Formula	Symmetry	Theory	Result
LiMgSCl	Pmn21	r2SCAN	hydrostatic charge constant (dh) 1.5 pC/N; lowest principal piezoelectric d coefficient (E ∥ polar axis) -7.2 pC/N; highest piezoelectric charge constant in shear 19.6 pC/N; largest squared coupling factor of the thickness-shear mode 11.0 %
Ca2MgN2 (calcium magnesium nitride)	Cmc21, No. 36	r2SCAN+rVV10	hydrostatic charge constant (dh) 1.7 pC/N; lowest principal piezoelectric d coefficient (E ∥ polar axis) -2.7 pC/N; highest piezoelectric charge constant in shear 6.6 pC/N; largest squared coupling factor of the thickness-shear mode 1.5 %
LiTaWO6 (lithium tantalum tungsten oxide)	R3, No. 146	r2SCAN	hydrostatic charge constant (dh) 8.4 pC/N; lowest principal piezoelectric d coefficient (E ∥ polar axis) -0.5 pC/N; highest piezoelectric charge constant in shear 112.3 pC/N; largest squared coupling factor of the thickness-shear mode 58.6 %
NaPO3NH3	P63	r2SCAN	hydrostatic charge constant (dh) 9.5 pC/N; lowest principal piezoelectric d coefficient (E ∥ polar axis) 0.3 pC/N; highest piezoelectric charge constant in shear 10.3 pC/N; largest squared coupling factor of the thickness-shear mode 6.5 %
LaYO2Se	P3m1, No. 156	r2SCAN	hydrostatic charge constant (dh) 0.8 pC/N; lowest principal piezoelectric d coefficient (E ∥ polar axis) -0.9 pC/N; highest piezoelectric charge constant in shear 4.4 pC/N; largest squared coupling factor of the thickness-shear mode 0.6 %
Zn2(NH2)Br3	Pc, No. 7	r2SCAN+rVV10	hydrostatic charge constant (dh) 9.5 pC/N; highest piezoelectric charge constant in shear 22.3 pC/N; largest squared coupling factor of the thickness-shear mode 6.1 %
SrMgAsH	P3m1	r2SCAN	hydrostatic charge constant (dh) 46.6 pC/N; lowest principal piezoelectric d coefficient (E ∥ polar axis) -12.1 pC/N; largest shear piezoelectric strain coefficient in any orientation 71.5 pC/N; largest squared coupling factor of the thickness-shear mode 38.2 %
Cs2LiSbS4	I-42m, No. 121	r2SCAN+rVV10	hydrostatic charge constant (dh) 0.0 pC/N; highest piezoelectric charge constant in shear 38.8 pC/N; largest squared coupling factor of the thickness-shear mode 8.6 %
Ba5O4(O2)	Cm, No. 8	r2SCAN	hydrostatic charge constant (dh) 29.3 pC/N; highest piezoelectric charge constant in shear 53.7 pC/N; largest squared coupling factor of the thickness-shear mode 19.9 %
Li5H4F	R3m	r2SCAN	hydrostatic charge constant (dh) 3.1 pC/N; lowest principal piezoelectric d coefficient (E ∥ polar axis) -11.2 pC/N; highest piezoelectric charge constant in shear 30.9 pC/N; largest squared coupling factor of the thickness-shear mode 24.3 %
CaBO2(OH)	P21, No. 4	r2SCAN	hydrostatic charge constant (dh) 0.8 pC/N; lowest principal piezoelectric d coefficient (E ∥ polar axis) -1.7 pC/N; highest piezoelectric charge constant in shear 3.0 pC/N; largest squared coupling factor of the thickness-shear mode 0.8 %
Li2GeO3	Pna21, No. 33	r2SCAN	hydrostatic charge constant (dh) 1.2 pC/N; lowest principal piezoelectric d coefficient (E ∥ polar axis) -2.8 pC/N; highest piezoelectric charge constant in shear 9.4 pC/N; largest squared coupling factor of the thickness-shear mode 5.6 %
LiY3SiS7	P63, No. 173	r2SCAN+rVV10	hydrostatic charge constant (dh) 13.2 pC/N; lowest principal piezoelectric d coefficient (E ∥ polar axis) -24.1 pC/N; highest piezoelectric charge constant in shear 66.6 pC/N; largest squared coupling factor of the thickness-shear mode 27.5 %
RbTaOCl4	C2, No. 5	r2SCAN+rVV10	hydrostatic charge constant (dh) 10.0 pC/N; lowest principal piezoelectric d coefficient (E ∥ polar axis) -11.3 pC/N; highest piezoelectric charge constant in shear 31.7 pC/N; largest squared coupling factor of the thickness-shear mode 10.6 %
K6HgSe4	P63mc	r2SCAN+rVV10	hydrostatic charge constant (dh) 11.9 pC/N; lowest principal piezoelectric d coefficient (E ∥ polar axis) -12.8 pC/N; highest piezoelectric charge constant in shear 39.8 pC/N; largest squared coupling factor of the thickness-shear mode 13.6 %
Na4Al3Ti3O12Cl	P-43n, No. 218	r2SCAN	hydrostatic charge constant (dh) 0.0 pC/N; highest piezoelectric charge constant in shear 5.1 pC/N; largest squared coupling factor of the thickness-shear mode 1.4 %
Sr6CaH12Br2	P-6, No. 174	r2SCAN	hydrostatic charge constant (dh) 0.0 pC/N; highest piezoelectric charge constant in shear 5.1 pC/N; largest squared coupling factor of the thickness-shear mode 0.8 %
Li2MgCl4	Pna21	r2SCAN	hydrostatic charge constant (dh) 2.5 pC/N; lowest principal piezoelectric d coefficient (E ∥ polar axis) -10.4 pC/N; highest piezoelectric charge constant in shear 28.3 pC/N; largest squared coupling factor of the thickness-shear mode 12.4 %
TiPN3	Cc, No. 9	r2SCAN	hydrostatic charge constant (dh) 4.7 pC/N; highest piezoelectric charge constant in shear 9.0 pC/N; largest squared coupling factor of the thickness-shear mode 3.0 %
Ca2ScNbO6 (calcium scandium niobium oxide)	R3, No. 146	r2SCAN	hydrostatic charge constant (dh) 11.7 pC/N; lowest principal piezoelectric d coefficient (E ∥ polar axis) -3.2 pC/N; highest piezoelectric charge constant in shear 19.1 pC/N; largest squared coupling factor of the thickness-shear mode 10.2 %
Zr3TiO8	P1	r2SCAN	hydrostatic charge constant (dh) 2.2 pC/N; highest piezoelectric charge constant in shear 17.8 pC/N; largest squared coupling factor of the thickness-shear mode 7.6 %
ScO(OH)	Pmn21	r2SCAN	hydrostatic charge constant (dh) 5.0 pC/N; lowest principal piezoelectric d coefficient (E ∥ polar axis) -0.9 pC/N; highest piezoelectric charge constant in shear 5.0 pC/N; largest squared coupling factor of the thickness-shear mode 2.6 %
Na3PO4	Pmn21, No. 31	r2SCAN	hydrostatic charge constant (dh) 0.4 pC/N; lowest principal piezoelectric d coefficient (E ∥ polar axis) -8.0 pC/N; highest piezoelectric charge constant in shear 18.3 pC/N; largest squared coupling factor of the thickness-shear mode 16.7 %
BaMgHF3	Cmc21, No. 36	r2SCAN+rVV10	hydrostatic charge constant (dh) 10.6 pC/N; lowest principal piezoelectric d coefficient (E ∥ polar axis) -5.4 pC/N; highest piezoelectric charge constant in shear 12.3 pC/N; largest squared coupling factor of the thickness-shear mode 5.5 %
ZrOS	P213	r2SCAN	hydrostatic charge constant (dh) 0.0 pC/N; highest piezoelectric charge constant in shear 9.4 pC/N; largest squared coupling factor of the thickness-shear mode 3.4 %
delta-AlO(OH)	Pmn21, No. 31	r2SCAN	hydrostatic charge constant (dh) 7.0 pC/N; lowest principal piezoelectric d coefficient (E ∥ polar axis) -2.1 pC/N; highest piezoelectric charge constant in shear 6.6 pC/N; largest squared coupling factor of the thickness-shear mode 7.4 %
Hg(IO3)2	P21, No. 4	r2SCAN	hydrostatic charge constant (dh) 62.6 pC/N; lowest principal piezoelectric d coefficient (E ∥ polar axis) -18.3 pC/N; highest piezoelectric charge constant in shear 79.4 pC/N; largest squared coupling factor of the thickness-shear mode 31.7 %
Li2PbSiO4	Pmn21, No. 31	r2SCAN	hydrostatic charge constant (dh) 8.0 pC/N; lowest principal piezoelectric d coefficient (E ∥ polar axis) 1.4 pC/N; highest piezoelectric charge constant in shear 4.5 pC/N; largest squared coupling factor of the thickness-shear mode 0.5 %